{"compound": "fifth transition state in the aqueous cleavage of the Si-P bond of SiF3-PH2 (a cluster model of phosphorus-doped silicon) by water", "system": "3 further explicit waters, in pure water, associative path; at this point: Si-P breaks and H transfer", "method": "ωB97M-V/SMD//B3LYP-D4", "Si-P Wiberg bond order (bond to the leaving group)": 0.23, "intrinsic atomic orbital charge on the central Si [e]": 1.95, "intrinsic atomic orbital charge on the leaving P [e]": 0.14}
{"compound": "first intermediate in the aqueous cleavage of the Si-P bond of Si(OH)3-PH2 (a cluster model of phosphorus-doped silicon) by HF2⁻", "system": "3 further explicit waters, etchant at 1 mol/L, associative path; at this point: adduct", "method": "ωB97M-V/SMD//B3LYP-D4", "Si-P Wiberg bond order (bond to the leaving group)": 0.85, "intrinsic atomic orbital charge on the central Si [e]": 1.66, "intrinsic atomic orbital charge on the leaving P [e]": -0.25, "Si-F Wiberg bond order (new bond)": 0.45}